Simulation summary

When the removal of one surface atom as SiF(g) on Si0.5Ge0.5(100), with OH on each dimer's Si and H on its Ge, on alternate sides of the row, after replacing 2.4 OH per nm² by F (1.23 nm² cell) is calculated with r2SCAN+rVV10 (remark: not checked against measurements; an upper bound; one random arrangement of the alloy), the removal energy at the easiest site found, with any ligands taken from the surface is 5.72 eV.
We ran HSE06//r2SCAN+rVV10 on the removal of one surface atom as SiF2(g) on F adsorbed on clean Si(100)-p(2×2) with tilted dimers, 16.9 atoms/nm² (1.18 nm² cell) (remark: not checked against measurements; a rebuilt layer, which a real surface needn't reach; an upper bound) and found that its removal energy at the easiest site found, with any ligands taken from the surface is 1.40 eV.
We ran HSE06//r2SCAN+rVV10 on the removal of one surface atom as GaBr3(g) on initially bare amorphous InGaZnO4, after adsorbing 7.7 HBr per nm² (1.16 nm² cell) (remark: not checked against measurements; a rebuilt layer, which a real surface needn't reach; an upper bound; one patch of a glass that a learned potential made) and found that its removal energy at the easiest site found, with any ligands taken from the surface is 1.25 eV.
We ran r2SCAN+rVV10 on the removal of one surface atom as AlO(g) on initially bare RuAl(110), after adsorbing 23.9 O per nm² (1.00 nm² cell) (remark: not checked against measurements; a rebuilt layer, which a real surface needn't reach; an upper bound; r2SCAN+rVV10's magnetism here may be an artefact) and found that its removal energy at the easiest site found, with any ligands taken from the surface is 7.71 eV.
We ran RPBE//r2SCAN+rVV10 on the removal of one surface atom as AlF3(g) on initially bare Al(110), after adsorbing 17.8 F per nm² (0.90 nm² cell) (remark: not checked against measurements; a rebuilt layer, which a real surface needn't reach; an upper bound) and found that its removal energy at the easiest site found, with any ligands taken from the surface is 2.19 eV.
When the removal of one surface atom as PtO2(g) on O-adsorbed Pt(111) (θ = 3.7 O/nm², initially adsorbate-free surface) (0.80 nm² cell) is calculated with r2SCAN+rVV10 (remark: not checked against measurements; an upper bound), the removal energy at the easiest site found, with any ligands taken from the surface is 5.64 eV.
We ran HSE06//r2SCAN+rVV10 on the removal of one surface atom as ZnCl2(g) on hydroxylated wurtzite ZnO(0001) (5.6 bridging OH/nm²) following adsorption of 7.4 HCl/nm² (1.08 nm² cell) (remark: not checked against measurements; a rebuilt layer, which a real surface needn't reach; an upper bound; the polar slab has an unscreened field) and found that its removal energy at the easiest site found, with any ligands taken from the surface is 1.84 eV.
We ran RPBE//r2SCAN+rVV10 on the removal of one surface atom as Ti(g) on initially bare TiN(111), ending in Ti, after replacing 3.2 N per nm² by 3 Cl each (0.93 nm² cell) (remark: not checked against measurements; an upper bound; r2SCAN+rVV10's magnetism here may be an artefact) and found that its removal energy at the easiest site found, with any ligands taken from the surface is 6.06 eV.
When the removal of one surface atom as Ag(g) on Cl-adsorbed Ag(100) (θ = 18.1 Cl/nm², initially adsorbate-free surface) (1.33 nm² cell) is calculated with rev-vdW-DF2//r2SCAN+rVV10 (remark: not checked against measurements; a rebuilt layer, which a real surface needn't reach; an upper bound), the removal energy at the easiest site found, with any ligands taken from the surface is 3.49 eV.
We ran RPBE//r2SCAN+rVV10 on the removal of one surface atom as SnF4(g) on fluorinated rutile SnO2(110) slab (initially 4.7 terminal F nm⁻² and 4.7 μ-F nm⁻²) with 3.1 O nm⁻² exchanged for 2 F each (1.29 nm² cell) (remark: not checked against measurements; a rebuilt layer, which a real surface needn't reach; an upper bound; sensitive to the slab's thickness) and found that its removal energy at the easiest site found, with any ligands taken from the surface is -0.28 eV.
We ran rev-vdW-DF2//r2SCAN+rVV10 on the removal of one surface atom as GeO(g) on O adsorbed on clean Ge(100)-p(2×2) with tilted dimers, 6.3 atoms/nm² (1.28 nm² cell) (remark: not checked against measurements; a rebuilt layer, which a real surface needn't reach; an upper bound) and found that its removal energy at the easiest site found, with any ligands taken from the surface is 2.53 eV.
We ran HSE06//r2SCAN+rVV10 on the removal of one surface atom as H2O(g) on hydroxylated monoclinic ZrO2(-111) with 4.5 μ-OH per nm², after adsorbing 6.0 HF/nm² (1.33 nm² cell) (remark: not checked against measurements; a rebuilt layer, which a real surface needn't reach; an upper bound) and found that its removal energy at the easiest site found, with any ligands taken from the surface is 0.74 eV.
We ran r2SCAN+rVV10 on the removal of one surface atom as AlBr3(g) on initially clean (0001) facet of α-phase Al2O3 with HBr adsorbed to a surface density of 7.3 × 10¹⁴ molecules/cm² (1.37 nm² cell) (remark: not checked against measurements; a rebuilt layer, which a real surface needn't reach; an upper bound) and found that its removal energy at the easiest site found, with any ligands taken from the surface is 0.94 eV.
We ran rev-vdW-DF2//r2SCAN+rVV10 on the removal of one surface atom as Pd(g) on clean Pd(110) slab (0.86 nm² cell) (remark: not checked against measurements; an upper bound; its electronic state is in doubt; r2SCAN+rVV10's magnetism here may be an artefact) and found that its removal energy at the easiest site found, with any ligands taken from the surface is 4.26 eV.
We ran RPBE//r2SCAN+rVV10 on the removal of one surface atom as CuI2(g) on initially bare Cu(110), after adsorbing 11.2 I per nm² (0.72 nm² cell) (remark: not checked against measurements; a rebuilt layer, which a real surface needn't reach; an upper bound) and found that its removal energy at the easiest site found, with any ligands taken from the surface is 1.37 eV.
When the removal of one surface atom as Ni(g) on initially bare NiAl(110), after adsorbing 1.1 H per nm² (0.92 nm² cell) is calculated with RPBE//r2SCAN+rVV10 (remark: not checked against measurements; an upper bound), the removal energy at the easiest site found, with any ligands taken from the surface is 5.10 eV.